When YFeO3 (Pnma) is measured, the saturation magnetisation is 0.0105 T (orthoferrite, weak net moment). Calculations on h-YFeO3 (P63/mmc, No. 194) with r2SCAN+rVV10 yield a largest atom-resolved magnetic moment of 3.70 μ_B, a spontaneous magnetization of 0.00 T and a magnetic energy difference ΔE = E_other − EFM (lowest-energy other order) of -227 meV per magnetic atom.